Calculated properties

formula	space group	case	method	remark	result
AgLi₂Bi	Fm3̄m	-	PBEsol	doubtful: the cell's symmetry or starting geometry may have kept it from a lower structure	calculated density 7.639 g/cc; average nearest-neighbor distance 2.858 angstrom; cell length a 6.601 angstrom; mean Bi–neighbor distance (8 nearest neighbors) 2.858 angstrom
Cd2SeSO8	Amm2	1 + 1 superlattice	PBE	-	calculated density 4.415 g/cc; average nearest-neighbor distance 1.696 angstrom; cell length a 7.356 angstrom; cell length b 5.560 angstrom; c-axis lattice parameter 8.530 angstrom; mean S–neighbor distance (4 nearest neighbors) 1.496 angstrom
TaWN	R3̄m	(2+2) SL	LDA	-	calculated density 17.08 g/cc; average nearest-neighbor distance 2.145 angstrom; cell length a 2.899 angstrom; c-axis lattice parameter 30.34 angstrom; mean Ta–neighbor distance (3 nearest neighbors) 2.151 angstrom; mean W–neighbor distance (3 nearest neighbors) 2.139 angstrom
WMoSe2S2	P-6m2	2 + 2 superlattice	rVV10	-	calculated density 6.977 g/cc; average nearest-neighbor distance 2.504 angstrom; cell length a 3.279 angstrom; c-axis lattice parameter 12.83 angstrom; mean Se–neighbor distance (3 nearest neighbors) 2.554 angstrom; mean S–neighbor distance (3 nearest neighbors) 2.455 angstrom